Calculated properties

r2SCAN on HSE06 geometries run on rock-salt magnesium monoxide, lithium-for-magnesium substitution adjacent to the hydrogen interstitial, charge -1, spin 1/2, about C3v symmetry, nucleus: Li with 1 H at 1.69 Å and 3 O at 2.00 Å, part of the defect, 1.69 Å from the atom with the most spin (remark: this charge is never the stable one) finished: contact hyperfine coupling to the lithium-7 nucleus = 13.6 MHz, lithium-7 axial hyperfine parameter (A∥ − a_iso)/2 = 4.14 MHz, nuclear quadrupole coupling constant of lithium-7 = -0.04 MHz, atomic spin population (Voronoi partitioning) = 0.012 electrons
HISS run on O vacancy near the amorphous SiO2/β-Ga2O3(-201) interface, within a-SiO2, 5.7 Å beyond interface 1, first shell of 2 Si (remark: one site in one model; not converged with the cell's size; the same calculation in HSE06 missed its lab check) finished: ε(+2/0) above the β-Ga2O3 valence band maximum = 2.48 eV
RPBE on r2SCAN geometries run on pentatitanium trisilicide (Ti5Si3) (P6_3/mcm), germanium diffusion by exchange with a vacancy, initial configuration Ge on Ti site plus V(Ti), ground-state pair has Ge shifted to the Si site (remark: the same calculation in r2SCAN missed its lab check; an upper bound) finished: diffusion activation energy at constant vacancy concentration = 1.98 eV
HSE06 ΔSCF on r2SCAN+rVV10 geometries run on bare (10-10) face of AlN, Xe atom (bonded to Al of the surface) of reacted XeF2 (split into Xe (on Al) and 2 × F (on Al)), 1.08 nm⁻² coverage (remark: its lab check passed, but had no case like this; other products may be lower) finished: Xe 3d5/2 core ionization energy (relative to the vacuum level of the surface with no adsorbate, calibrated using one experimental peak) = 675.59 eV
PBEsol on rescaled r2SCAN geometries run on Ru2Al3 (I4/mmm), free-standing 0.22 nm thick (110) film, 1 atomic layer finished: highest atom-resolved magnetic moment = 0.92 μ_B, min. on-site moment μ_min (negative if antiparallel to μ_max) = -0.92 μ_B, sum of local magnetic moments per 5-atom cell = 0.00 μ_B
r2SCAN+rVV10 run on otherwise H-passivated 4H-SiC(000-1) surface with bilayer-high steps, reaction SiH2Cl* + H* → SiH2* + HCl(g) (elimination from an adsorbed fragment; the group's Cl leaves with the other site's H, and its Si atom bonds to that site) at an atom of a step's edge and a top atom bonded to it (Si-SiH2Cl and C-H), 2.62 nm² simulation cell finished: d(Cl–H) at the TS (bond formed) = 1.92 Å, d(Si–C) at the TS (bond formed) = 2.01 Å, TS bond length of the Si–Cl bond that is cleaved = 2.92 Å, TS bond length of the C–H bond that is cleaved = 1.17 Å, minimum possible magnitude of the imaginary frequency at the saddle point = 80 1/cm
ωB97X-D3(BJ) run on the transition state of the gas-phase oxidative addition Rh(hfac)(CO)2 + NH3 → RhH(hfac)(NH2)(CO)2, singlet path; hfac: hexafluoroacetylacetonate finished: absolute frequency of the imaginary mode = 1074 1/cm, Hirshfeld charge of the first reactant fragment = 0.09 e
HSE06 run on HfZrO4 (P21), Sc on Hf's site, an ordered alloy, with the pure elements as reservoirs (remark: a hybrid suits this metal reservoir poorly; not checked against measurements) finished: defect formation energy at mid-gap = 0.75 eV, energetically most favorable charge state, Fermi level halfway between VBM and CBM = -1 e, formation energy in the +1 charge state with the Fermi level at the valence band maximum = 1.49 eV, formation energy in the -1 charge state with the Fermi level at the valence band maximum = 3.62 eV
r2SCAN on r2SCAN+rVV10 geometries run on free-standing (111) slab of polar orthorhombic (Pca21) HfO2 with 10 cation layers, polar axis: c, adsorbates: none (remark: not checked against measurements; includes the effect of the field from its faces' net charge) finished: surface excess energy per unit area relative to the parent crystal, averaged over both sides = 1.682 J m⁻², relative energy ΔE referenced to monoclinic P21/c bulk = 297.5 meV per cation
HISS run on a-Ga-Zn-O (Ga:Zn = 1:2) containing an O_i defect, averaged over sites (remark: a learned potential made the glass; not checked against measurements; it may sooner change its charge at most sites; a lower hop is often missed) finished: lowest single-hop barrier (charge 0, the O-O bond passes to another pair of O) = 1.83 eV
rev-vdW-DF2 run on solid Cr(C14H24N)2 (C14H24N has SMILES Cc1c(C(C)(C)C)[n-]c(C(C)(C)C)c1C), molecular solid, P21/c, 4 f.u. per primitive cell finished: average Cr–N bond length = 2.070 Å, average Cr–C bond length = 2.182 Å, shortest H···H contact between neighboring molecules = 2.14 Å, closest approach of carbon and hydrogen atoms in different molecules = 2.83 Å, shortest C···C contact between neighboring molecules = 3.53 Å
HSE06 run on threefold-coordinated Ge atom with one dangling bond and three Ge neighbours, near the interface between Al2O3 and Ge(001), 0.7 Å into the Ge from interface 1, the upper (001) face of Ge against Al2O3, total charge 0, reaction: Ge-H → bare Ge + H on a nearby anion (remark: one path at one site in one model; not checked against measurements) finished: forward barrier height = 0.06 eV, barrier height for the reverse reaction = 1.31 eV, energy difference between final and initial states, E_f − E_i = -1.25 eV
r2SCAN on HSE06 geometries run on monoclinic gallia, hafnium-for-gallium substitution adjacent to a lithium-for-gallium substitution, charge 0, spin 1/2, on the Ga site with 6 O at a mean 2.00 Å and the Ga site with 6 O at a mean 2.00 Å, about C1 symmetry, nucleus: O with 2 Ga at 1.80 to 1.81 Å and 1 Li at 1.98 Å, 2.91 Å from the atom with the most spin (remark: in a test radical the isotropic part was over 25% off the all-electron value) finished: ¹⁷O isotropic hyperfine coupling constant = -13.6 MHz, anisotropic part b of the ¹⁷O hyperfine interaction (A∥ = a_iso + 2b) = -12.3 MHz
HSE06-D3(BJ)//r2SCAN+rVV10 run on crystalline HfF4 (C2/c), etch reaction HfF4(s) + 4 iPrOH(g) → Hf(OiPr)4(g) + 4 HF(g) (remark: only r2SCAN+rVV10 has a lab check's verdict) finished: energy of the overall reaction per atom removed = 3.92 eV
CCSD(T) with measured sublimation enthalpies and rev-vdW-DF2's formation energy of the solid run on reaction 3 RhF6(g) + 17/2 SiH4(g) → Rh3Si4(s) + 9/2 SiF4(g) + 17 H2(g) finished: enthalpy of reaction at 298 K = -62.90 eV
rev-vdW-DF2 run on step Rh(1,3-CHD)* + O* ⟶ Rh* + cyclo[CH(O)CHCH2CH2CHCH]* on the (100) surface of Rh, chd: 1,3-cyclohexadiene (remark: the saddle is only one stage's, and another may be higher; a lower path, on which other bonds change too, may exist; the barrier may be too low, as DFT didn't follow the whole path; the barrier may be far too high, as the path may not begin at the reactant's lowest pose; DFT didn't follow the whole path) finished: rhodium-carbon distance in the activated complex (bond being broken) = 3.37 Å, TS C···O distance (bond formation) = 1.46 Å, abs(ν_imag) at the TS, rigid slab = 32 1/cm, total net Bader charge of the adsorbed species in the TS geometry = -0.52 e, zero-point energy contribution to the forward activation barrier = 0.09 eV
HSE06+D3(BJ) run on near-interface V_S–H complex for h-BN on single-layer MoS2, d = 1.5 Å from interface 1 into ML MoS2 (remark: one site in one model; this method missed its lab check) finished: isotropic Mo-95 hyperfine coupling constant of the atom with the largest spin density, charge state 0 = 47.1 MHz
rev-vdW-DF2 run on clean (100) facet of TiN, ordered monolayer of the phosphonic acid C6H6F9O3P (R-PO(OH)2 → RPO3H* + ½ H2, R = 1H,1H,2H,2H-perfluorohexyl), areal density 3.74 nm⁻², 2-molecule supercell (remark: this kind of calculation missed its lab check) finished: SAM thickness (uncoated surface's top atom to molecules' top atom, H atoms excluded) = 11.1 Å
TASK on r2SCAN geometries run on GaSb (F-43m) with a substitutional selenium concentration of 1.1×10²¹ cm⁻³ (6.25% of the antimony sublattice), periodically arranged neutral impurities, cell dimensions from r2SCAN+rVV10 for the undoped crystal, no spin-orbit interaction (remark: not checked against measurements) finished: ΔE_VBM (doped minus undoped, host cores aligned) = -0.161 eV, fraction of spectral weight preserved at the valence band edge = 94 %, Se share of the VB edge = 2.3 %, doping-induced conduction band edge shift (aligned at the host cores) = -0.391 eV, Bloch spectral weight of the CB edge = 86 %, projection of the CBM state onto Se = 3.9 %
PBE0-D3(BJ)//ωB97X-D3(BJ) run on gas-phase dissociative ionization e⁻ + LaCl3(NMe3) → LaCl2(NMe3) + Cl⁺ + 2 e⁻ (remark: not checked against measurements) finished: thermochemical threshold E_th(0 K) = 18.55 eV
LAK ΔSCF on r2SCAN geometries run on amorphous In-Zn mixed oxide with a molar In-to-Zn ratio of 1:5, Zn atom (with a share of the trapped electrons; neighbours O at 1.97, 2.04 and 2.16 Å; nearest metal In at 2.61 Å; 3.68 Å from the defect) at an O vacancy holding one H (charge -1; as H on metal; the missing O was bonded to 2 In and 2 Zn; nearest metals Zn at 1.8 Å, In at 2.3 Å, In at 2.4 Å, Zn at 2.7 Å and Zn at 3.6 Å) (remark: not checked against measurements; a learned potential made the glass; it may ionize in a larger cell; metals trap two of the electrons, and in HSE06 such forms are almost never as stable as charge +1; without the cell's charged background, about 0.2 eV higher per unit of positive charge) finished: E_B(Zn 2p) − ⟨E_B(Zn 2p, defect-free film)⟩ = -0.04 eV
transition-state theory on rev-vdW-DF2//r2SCAN+rVV10 run on α-cristobalite SiO2(101) with 4.9 single silanols per nm², reaction O-H* + VCl4 → O-VCl3* + HCl (first ligand exchange), 1.63 nm² cell (remark: r2SCAN+rVV10 missed its lab check on barriers) finished: log₁₀ of the rate of crossing the barrier from the gas, per free site, in s⁻¹, at p = 1 Torr and T = 100 °C = -0.9, log₁₀ of the rate of crossing the barrier from the gas, per free site, in s⁻¹, at p = 1 Torr and T = 200 °C = -0.7, log₁₀ of the rate of crossing the barrier from the gas, per free site, in s⁻¹, at p = 1 Torr and T = 300 °C = -0.6, log₁₀ of the rate of crossing the barrier from the gas, per free site, in s⁻¹, at p = 1 Torr and T = 400 °C = -0.5, log k (base 10, s⁻¹) referenced to the adsorbed state, T = 100 °C = 5.7, log k (base 10, s⁻¹) referenced to the adsorbed state, T = 200 °C = 7.1
RPBE on rescaled r2SCAN geometries run on single Cl atom inserted into amorphous Ir45Ta55, avg. over cells, w/o ZPE (remark: not checked against measurements; the glass itself settled at a site, which makes this unsure; a most stable site has a host atom moved to another place, and a lower one may have been missed; an unconverged hop may be higher; a site's energy may be too low, if the glass itself settled; for H in metallic glasses such barriers are mostly above the measured ones; a learned potential made the glass) finished: diffusion energy barrier = 2.50 eV
BEEF-vdW on rescaled rev-vdW-DF2 geometries run on single Ga-for-Ti substitution 5.1 Å under the mixed Si–Ti termination of TiSi(210), a > c > b (remark: the same calculation in rev-vdW-DF2 missed its lab check on pure metals) finished: ΔE_sub (Ga from GaH3(g) − 3/2 H2(g), Ti to Ti(s)) = 2.22 eV
HSE06 run on α-aluminium oxide (R-3c), germanium-for-aluminum substitution adjacent to a hafnium-for-aluminum substitution, global-minimum configuration found for each charge state (remark: not checked against measurements) finished: transition level ε(−/0) measured from the VBM = 6.79 eV, dε(0/-1)/dP, referenced to the VBM = 23 meV/GPa, d(E_C − E_T)/dp, 0/-1 level = 29 meV/GPa
r2SCAN+rVV10//rev-vdW-DF2 run on the reaction SiHI3* → SiHI2* + I* on Sc/Si-terminated ScSi(010) (axes c < a < b) (remark: the same calculation in rev-vdW-DF2 missed its lab check; it probably has a faster way to split; no saddle, as the path falls straight to the products; a reactant or product has no intact minimum) finished: maximum energy along the proposed reaction path, relative to the gas-phase reactant = -4.30 eV
PBEsol on HSE06 geometries run on diamond cubic elemental silicon (Fd-3m), gold substitutional adjacent to the iron interstitial, charge -1, spin 2, about Cs symmetry, nucleus: Fe with 9 Si at 2.41 to 2.88 Å and 1 Au at 2.53 Å, part of the defect and with the most spin (remark: transition-metal guests' couplings missed their lab check; the ground state is unsure; another electronic state than HSE06's; not a gapped ground state in this method; the orbital term is left out, and may be large) finished: ⁵⁷Fe isotropic HFC constant = 1.03 MHz, ⁵⁷Fe dipolar hyperfine parameter A_dip (A∥ = A_iso + 2A_dip) = -0.09 MHz
LC-ωPBE run on an As dangling bond (backed by one Al, one Ga and one In) near the interface of Al2O3 on As-terminated In0.5Ga0.5As(001), 1.1 Å into the In0.5Ga0.5As from interface 1, the upper As-terminated (001) face of In0.5Ga0.5As against Al2O3, total charge 0, reaction: among the atoms of As• + NH3, a step that breaks As-As and N-H and forms As-H and As-N (remark: one path at one site in one model; a more direct path may be much lower; an end point may not be fully relaxed; not checked against measurements) finished: forward barrier height = 1.18 eV, barrier height for the reverse reaction = 0.55 eV
ωB97M-V//ωB97X-D3(BJ) run on gas-phase ligand exchange between Pt(CH2CHCH2)2 and SiH3N(CH3)2 to give Pt(CH2CHCH2)(N(CH3)2) and SiH3CH2CHCH2 (remark: not checked against measurements) finished: relative enthalpy ΔH of the singlet TS in step 1 of 2 at 298 K (separated reactants as zero) = 89.9 kJ/mol
r2SCAN run on R3m InGaZnO4 with Tl substituted for 6.25% of the Zn atoms (7.7×10²⁰ cm⁻³), Ga and Zn on separate crystal planes, periodically arranged neutral dopants, cell fixed to the undoped r2SCAN one, spin-orbit interaction omitted (remark: not checked against measurements; the mass is rough, as the band is strongly mixed) finished: folding-corrected band slope dE/dk at the Fermi surface relative to the undoped band's = 0.90
TASK run on vacant O site near the boundary between non-crystalline La2O3 and non-crystalline SiO2, within a-La2O3, 2.4 Å beyond interface 1, first shell of 3 La (remark: one site in one model; the same calculation in HSE06 missed its lab check) finished: (+1/0) charge transition level above the VBM of amorphous La2O3 = 3.76 eV
rev-vdW-DF2 run on the reaction SiH* → H* + Si* on Si-terminated Mo3Si(110) precovered with 5.9 O per nm², 1.35 nm² cell (remark: not checked against measurements) finished: reaction energy relative to isolated adsorbed species, without coadsorbate interactions = 0.12 eV